Within binary-encounter-Bethe (BEB) theory on G0W0 levels//ωB97X-D3(BJ), gaseous Fe(CO)4(CNMe) (name: tetracarbonyl(methyl isocyanide)iron) (remark: not checked against measurements) is found to have an electron-impact total ionization cross section (TICS) at 8 eV of 0.0941 Å², an electron-impact total ionization cross section (TICS) at 10 eV of 0.645 Å², an electron-impact total ionization cross section (TICS) at 12 eV of 1.26 Å², an electron-impact total ionization cross section (TICS) at 15 eV of 2.40 Å², an electron-impact total ionization cross section (TICS) at 20 eV of 6.41 Å² and an electron-impact total ionization cross section (TICS) at 30 eV of 13.4 Å².
gaseous Cr(acac) (name: (acetylacetonato)chromium) was studied in binary-encounter-Bethe (BEB) theory on G0W0 levels//ωB97X-D3(BJ) (remark: not checked against measurements), where its electron-impact total ionization cross section (TICS) at 8 eV equals 0.265 Å², its electron-impact total ionization cross section (TICS) at 10 eV equals 1.03 Å², its electron-impact total ionization cross section (TICS) at 12 eV equals 2.07 Å², its electron-impact total ionization cross section (TICS) at 15 eV equals 4.08 Å², its electron-impact total ionization cross section (TICS) at 20 eV equals 8.39 Å² and its electron-impact total ionization cross section (TICS) at 30 eV equals 14.6 Å².